Within HSE06 + spin-orbit coupling, In0.9375Ga0.0625Sb/In0.75Ga0.25Sb on In0.75Ga0.25Sb(001) is found to have a conduction band offset E_c(In0.75Ga0.25Sb) − E_c(In0.9375Ga0.0625Sb) of -0.051 eV, a valence band offset E_v(In0.9375Ga0.0625Sb) − E_v(In0.75Ga0.25Sb) of 0.046 eV, a calculated band gap E_g of In0.9375Ga0.0625Sb of 0.082 eV and a calculated band gap E_g of In0.75Ga0.25Sb of 0.077 eV.
Al0.625Ga0.375N/Al0.0625Ga0.9375N on AlN(0001) was studied in HSE06 + spin-orbit coupling, where its conduction band offset E_c(Al0.0625Ga0.9375N) − E_c(Al0.625Ga0.375N) equals -0.695 eV, its calculated band gap E_g of Al0.625Ga0.375N equals 4.692 eV and its calculated band gap E_g of Al0.0625Ga0.9375N equals 3.453 eV.
Within a dielectric-dependent hybrid + spin-orbit coupling, the LaY0.75Al0.25O3/LaIn0.75Sc0.25O3 heterojunction, coherently strained to (001)-oriented LaIn0.75Sc0.25O3 (remark: this method failed a lab check: barrier for electrons) is found to have a conduction band offset E_c(LaIn0.75Sc0.25O3) − E_c(LaY0.75Al0.25O3) of -1.078 eV.
Within HSE06 + spin-orbit coupling, the AlSb0.6875As0.3125/In0.875Al0.0625Ga0.0625As heterojunction, coherently strained to (001)-oriented InAs0.875P0.125 is found to have a conduction band offset E_c(In0.875Al0.0625Ga0.0625As) − E_c(AlSb0.6875As0.3125) of -1.129 eV, a valence band offset E_v(AlSb0.6875As0.3125) − E_v(In0.875Al0.0625Ga0.0625As) of 0.107 eV, a calculated band gap E_g of AlSb0.6875As0.3125 of 1.432 eV and a calculated band gap E_g of In0.875Al0.0625Ga0.0625As of 0.411 eV.
the Al0.75In0.25As/aluminum phosphide heterojunction, coherently strained to (001)-oriented GaAs was studied in HSE06 + spin-orbit coupling, where its conduction band offset E_c(AlP) − E_c(Al0.75In0.25As) equals -0.498 eV, its valence band offset E_v(Al0.75In0.25As) − E_v(AlP) equals 0.593 eV, its calculated band gap E_g of Al0.75In0.25As equals 1.791 eV and its calculated band gap E_g of AlP equals 1.886 eV.
Within a dielectric-dependent hybrid + spin-orbit coupling, the β-Al0.5In0.25Ga1.25O3/β-Al1.5In0.25Ga0.25O3 heterojunction, coherently strained to (001)-oriented β-Al0.5In0.25Ga1.25O3 is found to have a conduction band offset E_c(β-Al1.5In0.25Ga0.25O3) − E_c(β-Al0.5In0.25Ga1.25O3) of 0.644 eV, a calculated band gap E_g of β-Al0.5In0.25Ga1.25O3 of 5.105 eV and a calculated band gap E_g of β-Al1.5In0.25Ga0.25O3 of 6.148 eV.
the Zn0.3125Cd0.6875S0.4375Te0.5625/zinc telluride heterojunction, coherently strained to (001)-oriented ZnTe was studied in HSE06 + spin-orbit coupling, where its conduction band offset E_c(ZnTe) − E_c(Zn0.3125Cd0.6875S0.4375Te0.5625) equals 0.909 eV, its valence band offset E_v(Zn0.3125Cd0.6875S0.4375Te0.5625) − E_v(ZnTe) equals -0.327 eV, its calculated band gap E_g of Zn0.3125Cd0.6875S0.4375Te0.5625 equals 1.407 eV and its calculated band gap E_g of ZnTe equals 1.989 eV.
Within a dielectric-dependent hybrid + spin-orbit coupling, the potassium niobate/potassium tantalate heterojunction, coherently strained to (001)-oriented KTaO3 (remark: this method failed a lab check: barrier for electrons) is found to have a conduction band offset E_c(KTaO3) − E_c(KNbO3) of 0.663 eV.
the cadmium sulfide/Hg0.1875Zn0.625Cd0.1875S heterojunction, coherently strained to (001)-oriented GaAs was studied in HSE06 + spin-orbit coupling, where its conduction band offset E_c(Hg0.1875Zn0.625Cd0.1875S) − E_c(CdS) equals 0.261 eV, its valence band offset E_v(CdS) − E_v(Hg0.1875Zn0.625Cd0.1875S) equals -0.091 eV, its calculated band gap E_g of CdS equals 2.043 eV and its calculated band gap E_g of Hg0.1875Zn0.625Cd0.1875S equals 2.213 eV.
Within HSE06 + spin-orbit coupling, the MgTe0.25Se0.75/Cd0.375Hg0.625S heterojunction, coherently strained to (001)-oriented GaSb is found to have a conduction band offset E_c(Cd0.375Hg0.625S) − E_c(MgTe0.25Se0.75) of -1.897 eV, a valence band offset E_v(MgTe0.25Se0.75) − E_v(Cd0.375Hg0.625S) of -0.257 eV, a calculated band gap E_g of MgTe0.25Se0.75 of 2.912 eV and a calculated band gap E_g of Cd0.375Hg0.625S of 0.759 eV.
Within HSE06 + spin-orbit coupling, the Ga0.25Al0.75Sb/Ga0.625Al0.375Sb heterojunction, coherently strained to (001)-oriented GaAs0.125Sb0.875 is found to have a conduction band offset E_c(Ga0.625Al0.375Sb) − E_c(Ga0.25Al0.75Sb) of -0.035 eV, a valence band offset E_v(Ga0.25Al0.75Sb) − E_v(Ga0.625Al0.375Sb) of -0.173 eV, a calculated band gap E_g of Ga0.25Al0.75Sb of 1.258 eV and a calculated band gap E_g of Ga0.625Al0.375Sb of 1.050 eV.
Within HSE06 + spin-orbit coupling, Al0.5Ga0.5As/Hg0.1875Zn0.8125S0.375Se0.625 on Ge(110) (remark: this method failed a lab check: barrier for electrons) is found to have a conduction band offset E_c(Hg0.1875Zn0.8125S0.375Se0.625) − E_c(Al0.5Ga0.5As) of -0.790 eV.
Within HSE06 + spin-orbit coupling, the GaSb0.5As0.5/Al0.4375In0.5625As heterojunction, coherently strained to (001)-oriented InP is found to have a conduction band offset E_c(Al0.4375In0.5625As) − E_c(GaSb0.5As0.5) of -0.062 eV, a valence band offset E_v(GaSb0.5As0.5) − E_v(Al0.4375In0.5625As) of 0.614 eV, a calculated band gap E_g of GaSb0.5As0.5 of 0.741 eV and a calculated band gap E_g of Al0.4375In0.5625As of 1.293 eV.
the germanium/Ge0.5625Si0.4375 heterojunction, coherently strained to (110)-oriented Ge was studied in HSE06 + spin-orbit coupling, where its conduction band offset E_c(Ge0.5625Si0.4375) − E_c(Ge) equals -0.103 eV, its valence band offset E_v(Ge) − E_v(Ge0.5625Si0.4375) equals 0.282 eV, its calculated band gap E_g of Ge equals 0.716 eV and its calculated band gap E_g of Ge0.5625Si0.4375 equals 0.894 eV.
the lanthanum yttrium oxide/lanthanum lutetium oxide heterojunction, coherently strained to (001)-oriented LaLuO3 was studied in a dielectric-dependent hybrid + spin-orbit coupling (remark: this method failed a lab check: barrier for electrons), where its conduction band offset E_c(LaLuO3) − E_c(LaYO3) equals 0.068 eV.
Within HSE06 + spin-orbit coupling, the Mg0.4375Hg0.5625Te/magnesium telluride heterojunction, coherently strained to (110)-oriented CdTe is found to have a conduction band offset E_c(MgTe) − E_c(Mg0.4375Hg0.5625Te) of 1.257 eV, a valence band offset E_v(Mg0.4375Hg0.5625Te) − E_v(MgTe) of 0.672 eV, a calculated band gap E_g of Mg0.4375Hg0.5625Te of 0.961 eV and a calculated band gap E_g of MgTe of 2.891 eV.
Within HSE06 + spin-orbit coupling, Al0.8125Ga0.1875As0.25Sb0.75/GaSb on GaSb(110) is found to have a conduction band offset E_c(GaSb) − E_c(Al0.8125Ga0.1875As0.25Sb0.75) of -0.358 eV, a valence band offset E_v(Al0.8125Ga0.1875As0.25Sb0.75) − E_v(GaSb) of -0.459 eV, a calculated band gap E_g of Al0.8125Ga0.1875As0.25Sb0.75 of 1.411 eV and a calculated band gap E_g of GaSb of 0.593 eV.
the Ge0.78125Si0.21875/Ge0.625Si0.375 heterojunction, coherently strained to (001)-oriented Si was studied in HSE06 + spin-orbit coupling, where its conduction band offset E_c(Ge0.625Si0.375) − E_c(Ge0.78125Si0.21875) equals -0.061 eV, its valence band offset E_v(Ge0.78125Si0.21875) − E_v(Ge0.625Si0.375) equals 0.164 eV, its calculated band gap E_g of Ge0.78125Si0.21875 equals 0.590 eV and its calculated band gap E_g of Ge0.625Si0.375 equals 0.693 eV.
Within a dielectric-dependent hybrid + spin-orbit coupling, β-Al0.25Ga1.75O3/β-Ga2O3 on β-Al0.5Ga1.5O3(001) is found to have a conduction band offset E_c(β-Ga2O3) − E_c(β-Al0.25Ga1.75O3) of -0.185 eV, a calculated band gap E_g of β-Al0.25Ga1.75O3 of 5.348 eV and a calculated band gap E_g of β-Ga2O3 of 5.150 eV.
the silicon/Si0.8125Ge0.15625Sn0.03125 heterojunction, coherently strained to (001)-oriented Si was studied in HSE06 + spin-orbit coupling, where its conduction band offset E_c(Si0.8125Ge0.15625Sn0.03125) − E_c(Si) equals 0.033 eV, its valence band offset E_v(Si) − E_v(Si0.8125Ge0.15625Sn0.03125) equals -0.297 eV, its calculated band gap E_g of Si equals 1.123 eV and its calculated band gap E_g of Si0.8125Ge0.15625Sn0.03125 equals 0.858 eV.
Within a dielectric-dependent hybrid + spin-orbit coupling, SrSnO3/K0.5Na0.5NbO3 on K0.5Na0.5NbO3(001) (remark: this method failed a lab check: barrier for electrons) is found to have a conduction band offset E_c(K0.5Na0.5NbO3) − E_c(SrSnO3) of -0.869 eV.
the Ge0.625Si0.375/Ge0.21875Si0.78125 heterojunction, coherently strained to (001)-oriented Si0.75Ge0.25 was studied in HSE06 + spin-orbit coupling, where its conduction band offset E_c(Ge0.21875Si0.78125) − E_c(Ge0.625Si0.375) equals -0.205 eV, its valence band offset E_v(Ge0.625Si0.375) − E_v(Ge0.21875Si0.78125) equals 0.415 eV, its calculated band gap E_g of Ge0.625Si0.375 equals 0.814 eV and its calculated band gap E_g of Ge0.21875Si0.78125 equals 1.023 eV.
the Ga0.8125In0.1875P/germanium heterojunction, coherently strained to (110)-oriented Ge was studied in HSE06 + spin-orbit coupling (remark: this method failed a lab check: barrier for electrons), where its conduction band offset E_c(Ge) − E_c(Ga0.8125In0.1875P) equals -0.269 eV.
YGa0.25Lu0.75O3/KTa0.5Nb0.5O3 on SrTiO3(001) was studied in a dielectric-dependent hybrid + spin-orbit coupling (remark: this method failed a lab check: barrier for electrons), where its conduction band offset E_c(KTa0.5Nb0.5O3) − E_c(YGa0.25Lu0.75O3) equals -3.052 eV.
the InSb0.8125As0.1875/InSb0.6875As0.3125 heterojunction, coherently strained to (001)-oriented In0.8125Al0.1875Sb was studied in HSE06 + spin-orbit coupling (remark: a layer has next to no gap), where its conduction band offset E_c(InSb0.6875As0.3125) − E_c(InSb0.8125As0.1875) equals -0.122 eV, its valence band offset E_v(InSb0.8125As0.1875) − E_v(InSb0.6875As0.3125) equals 0.015 eV, its calculated band gap E_g of InSb0.8125As0.1875 equals -0.038 eV and its calculated band gap E_g of InSb0.6875As0.3125 equals -0.145 eV.
Within a dielectric-dependent hybrid + spin-orbit coupling, the NaSb0.75Ta0.25O3/YGaO3 heterojunction, coherently strained to (001)-oriented SrTiO3 (remark: this method failed a lab check: barrier for electrons) is found to have a conduction band offset E_c(YGaO3) − E_c(NaSb0.75Ta0.25O3) of 2.344 eV.
the Al0.625In0.375P/aluminum arsenide heterojunction, coherently strained to (001)-oriented GaAs was studied in HSE06 + spin-orbit coupling, where its conduction band offset E_c(AlAs) − E_c(Al0.625In0.375P) equals 0.087 eV, its valence band offset E_v(Al0.625In0.375P) − E_v(AlAs) equals -0.256 eV, its calculated band gap E_g of Al0.625In0.375P equals 2.141 eV and its calculated band gap E_g of AlAs equals 1.971 eV.
AlP0.1875Sb0.8125/GaSb on GaSb(001) was studied in HSE06 + spin-orbit coupling, where its conduction band offset E_c(GaSb) − E_c(AlP0.1875Sb0.8125) equals -0.184 eV, its valence band offset E_v(AlP0.1875Sb0.8125) − E_v(GaSb) equals -0.534 eV, its calculated band gap E_g of AlP0.1875Sb0.8125 equals 1.307 eV and its calculated band gap E_g of GaSb equals 0.589 eV.
InP/In0.5625Al0.4375As0.9375P0.0625 on In0.625Ga0.375P(001) was studied in HSE06 + spin-orbit coupling, where its conduction band offset E_c(In0.5625Al0.4375As0.9375P0.0625) − E_c(InP) equals 0.205 eV, its valence band offset E_v(InP) − E_v(In0.5625Al0.4375As0.9375P0.0625) equals -0.225 eV, its calculated band gap E_g of InP equals 1.417 eV and its calculated band gap E_g of In0.5625Al0.4375As0.9375P0.0625 equals 1.397 eV.
the Cd0.5625Zn0.4375S/Mg0.75Zn0.25S heterojunction, coherently strained to (110)-oriented GaAs was studied in HSE06 + spin-orbit coupling, where its conduction band offset E_c(Mg0.75Zn0.25S) − E_c(Cd0.5625Zn0.4375S) equals 0.857 eV, its valence band offset E_v(Cd0.5625Zn0.4375S) − E_v(Mg0.75Zn0.25S) equals 0.617 eV, its calculated band gap E_g of Cd0.5625Zn0.4375S equals 2.503 eV and its calculated band gap E_g of Mg0.75Zn0.25S equals 3.978 eV.
the Ge0.03125Si0.96875/Ge0.1875Si0.8125 heterojunction, coherently strained to (001)-oriented Si was studied in HSE06 + spin-orbit coupling, where its conduction band offset E_c(Ge0.1875Si0.8125) − E_c(Ge0.03125Si0.96875) equals 0.047 eV, its valence band offset E_v(Ge0.03125Si0.96875) − E_v(Ge0.1875Si0.8125) equals -0.164 eV, its calculated band gap E_g of Ge0.03125Si0.96875 equals 1.097 eV and its calculated band gap E_g of Ge0.1875Si0.8125 equals 0.980 eV.
Al0.1875Ga0.8125As/In0.3125Ga0.6875P on GaAs(001) was studied in HSE06 + spin-orbit coupling, where its conduction band offset E_c(In0.3125Ga0.6875P) − E_c(Al0.1875Ga0.8125As) equals 0.135 eV, its valence band offset E_v(Al0.1875Ga0.8125As) − E_v(In0.3125Ga0.6875P) equals 0.291 eV, its calculated band gap E_g of Al0.1875Ga0.8125As equals 1.534 eV and its calculated band gap E_g of In0.3125Ga0.6875P equals 1.960 eV.